| compound | theory | energy relative to the Cmmm structure [meV/atom] |
|---|---|---|
| B2 MoW | EAM (force field) | 11.30 |